Calculated properties

Crystal; Symmetry; System; Theory; Energy of formation [eV]
RbGaTe2; I4/mcm; neutral Ga vacancy, Ga-rich; r2SCAN+rVV10; 3.0